1. InBiO$_4$ (space group Cmmm): r2SCAN net spin moment 0.00 μ_B/atom
2. CuNbSi (space group P4/nmm), (111) surface plane: r2SCAN workfunction 4.80 eV
3. CrB-type YGe (space group Cmcm), (010) surface plane: RPBE RPBE ΔE$_{ads}$(*O) -1.40 eV
4. Nb21S8 (space group I4/m), (110) surface: r²SCAN+rVV10 workfunction 3.84 eV
5. TaIr2Te2 (space group Pbam): r²SCAN+rVV10 mean atomic volume 21.5 Å^3/atom
6. InHg$_2$AgSe$_4$ (space group I$\bar{4}$2m): r2SCAN E$_{form}$ -0.40 eV per atom
7. fluorite-type CoSi2 (space group Fm-3m), (331) surface, no spin: r²SCAN+rVV10 surface energy 2.13 J m⁻²
8. TiS (titanium(II) sulfide) (space group P$\bar{6}$m2), (10$\bar{1}$1) surface plane: LDA surface energy 1.89 J m⁻²